Simulation summary

Zr₃S₂Se₃Te, neutral Se on the Zr site (next to 1 S, 4 Se and 1 Te) in a sheet, 27 atoms per supercell, pure elements as reference
functional: vdW-DF3-opt2
remark: doubtful: it includes the strain energy of another functional's geometry
formation energy: 4.81 eV

Nb₄AlB (P4/mcc), neutral N interstitial, 24 atoms per supercell, pure elements as reference
functional: PBEsol
formation energy: -1.05 eV

Y₆AlSb₂ (P-62m), neutral C interstitial, 27 atoms per supercell, pure elements as reference
functional: MACE-MPA-0 (machine-learned potential)
formation energy: -0.71 eV

MoSi (P4/nmm), neutral B interstitial, Mo-rich limit, 32-atom supercell
functional: MACE-MPA-0 (machine-learned potential)
formation energy: 0.62 eV

ZnTiN2 (I-42d), neutral Zn-on-Ti antisite, 40-atom cell, from the pure elements
functional: MACE-MPA-0+D3(BJ) (machine-learned potential)
formation energy: 5.14 eV

Tl2PbHfSe4 (C2/c), neutral Tl-on-Pb antisite, 32-atom cell, from the pure elements
functional: TM
remark: doubtful: it includes the strain energy of another functional's geometry
formation energy: 0.92 eV

SnGeTe2 (C2), neutral Sn vacancy (site 3 of 3), 36-atom cell, from the pure elements
functional: optB88-vdW
remark: doubtful: it includes the strain energy of another functional's geometry
formation energy: 0.99 eV

In₂GaN₃ (Cc), neutral O interstitial, 36 atoms per supercell, pure elements as reference
functional: MACE-MPA-0 (machine-learned potential)
formation energy: 0.46 eV

LaZr₂Ga₂ (I4/mmm), neutral Ga on the Zr site, 25 atoms per supercell, pure elements as reference
functional: r2SCAN+SOC
remark: doubtful: it includes the strain energy of another functional's geometry
formation energy: -0.58 eV

GaAlTeSe (P3m1), neutral Al-site vacancy (site 3 of 4), 48 atoms per supercell, pure elements as reference
functional: r2SCAN+D3(BJ)
formation energy: 2.28 eV

Sc4MoAl3 (I4/mmm), neutral Sc vacancy, 32-atom cell, from the pure elements
functional: LDA
remark: doubtful: it includes the strain energy of another functional's geometry
formation energy: 3.38 eV

In₄AlSb₅ (I-4), neutral Al-site vacancy, 40 atoms per supercell, pure elements as reference
functional: r2SCAN+D3(BJ)-ATM+SOC
remark: doubtful: it includes the strain energy of another functional's geometry
formation energy: 2.57 eV

WRu₂Zn (Fm-3m), neutral Zn on the W site, 32 atoms per supercell, pure elements as reference
functional: r²SCAN
formation energy: 0.79 eV

SrScCuTe3 (P21/m), neutral Te vacancy (4-fold site), 24-atom cell, from the pure elements
functional: PBEsol
formation energy: 2.65 eV

AlB₂P₃ (P3m1), neutral Al on the P site (site 4 of 6), 36 atoms per supercell, pure elements as reference
functional: PBEsol
formation energy: 1.77 eV

Ag8P (I4/mmm), neutral P interstitial, 27-atom cell, Ag-rich
functional: MS1
remark: doubtful: it includes the strain energy of another functional's geometry
formation energy: -0.49 eV

heterogenite (HCoO₂) (R-3m), neutral Co-site vacancy, 64 atoms per supercell, pure elements as reference
functional: HSE06
remark: doubtful: it includes the strain energy of another functional's geometry
formation energy: 8.20 eV

Sr4Mg3Al (P4/mmm), neutral Al interstitial, 32-atom cell, from the pure elements
functional: PET-MAD-S 1.6 (machine-learned potential)
formation energy: 0.97 eV

NbWV₂S₈ (P3m1), neutral Li interstitial, 36 atoms per supercell, pure elements as reference
functional: HSE06+D3(BJ)
remark: doubtful: it includes the strain energy of another functional's geometry
formation energy: -2.64 eV

Zn₇S₆Se (Imm2), neutral Se on the S site (site 2 of 3), 28 atoms per supercell, pure elements as reference
functional: r²SCAN
formation energy: 0.35 eV

PdCuZn₂ (P4/mmm), neutral Pd-site vacancy, 32 atoms per supercell, pure elements as reference
functional: PBEsol
formation energy: 1.70 eV

Zn5S2SeTe2 (Cm), neutral Se interstitial, 30-atom cell, from the pure elements
functional: LDA
remark: doubtful: it includes the strain energy of another functional's geometry
formation energy: 1.24 eV

ScNiAl (P31m), neutral Ni vacancy (9-fold site), 27-atom cell, from the pure elements
functional: r²SCAN
formation energy: 1.48 eV

Y4SiSeS2 (P2/m), neutral Se vacancy, 32-atom cell, from the pure elements
functional: r²SCAN
formation energy: 4.55 eV

TiMoS₂Se₂ (Pm), neutral Ti on the Mo site (next to 5 S and 1 Se), 24 atoms per supercell, pure elements as reference
functional: PET-OMat-S (machine-learned potential)
remark: doubtful: it includes the strain energy of another functional's geometry
formation energy: -0.69 eV

Y₂InSn₂ (P4/mbm), neutral Sn-site vacancy, 30 atoms per supercell, pure elements as reference
functional: r²SCAN
remark: doubtful
formation energy: 1.09 eV

TaMo₁₅ (Pm-3m), neutral H interstitial, Ta-rich limit, 32-atom supercell
functional: HSE06
remark: doubtful: it includes the strain energy of another functional's geometry
formation energy: 0.40 eV

Ti₂TaFe (P4/mmm), neutral Ti on the Ta site, 32 atoms per supercell, pure elements as reference
functional: r²SCAN
formation energy: -0.05 eV

Mg₂Cd₄SeTe₅ (Pmm2), neutral Te-site vacancy (site 3 of 5), 24 atoms per supercell, pure elements as reference
functional: r2SCAN+rVV10
formation energy: 2.68 eV

GaAl₃P₃As (Amm2), neutral P on the Ga site, 32 atoms per supercell, pure elements as reference
functional: r²SCAN
formation energy: 2.89 eV

Sn₂GeSi₃N₈ (R3m), neutral Sn-site vacancy (4-fold site), 28 atoms per supercell, pure elements as reference
functional: PBEsol
remark: doubtful
formation energy: 7.22 eV

Pt₆Ge₃Si (C2/m), neutral Pt on the Ge site (8-fold site), 30 atoms per supercell, pure elements as reference
functional: HSE06
remark: doubtful: it includes the strain energy of another functional's geometry
formation energy: 0.41 eV